{"compound": "CuAuK2Se2", "space_group": "No. 12", "method": "GGA-PBEsol", "bulk modulus B_0 [GPa]": 18}
{"compound": "LaNa3Cl6", "space_group": "No. 146", "method": "PET-OMat-S (machine-learned potential)", "bulk modulus B_0 [GPa]": 19}